DFT results

formula, symmetry, case, method, surface energy [J/m²]
Ti3Ta2Ru4Co, P4mm, "(110) slab, d_slab = 6.4 Å", PET-OMat-S (machine-learned potential), 2.21
Mg4PtCu, I422, "(100) surface, 9.6 Å film", GGA-PBEsol, 1.24